DFT results

r²SCAN gives Mg substituting for Y in rock-salt YN in Fm-3m (1 in 16) a cell parameter a of 4.878 Å, an average bond length at the dopant site (6 nearest neighbors) of 2.460 Å and an atomic volume change ΔΩ/Ω_0 of -1.146 %.
HSEsol gives tetragonal La2TiZnBi2O2 in P-4m2, No. 115 a computed band gap E_g of 0.00 eV.